Computed values

Crystal, System, Functional, Remark, Quadrupole coupling C_Q of ¹⁷O [MHz]
melt-quenched amorphous InGaZnO4 (quench rate 270 K/ps), "O atom (bonded to 2 In and 1 Ga; 2.55 Å from the defect) at an O vacancy holding one H (charge +1; as H on metal; the missing O was bonded to 2 In and 2 Ga; nearest metals Ga at 1.9 Å, In at 2.2 Å, Ga at 2.6 Å, In at 2.8 Å and In at 3.5 Å)", HSE06 on r²SCAN geometries, such values missed their lab check; a learned potential made the glass, 4.95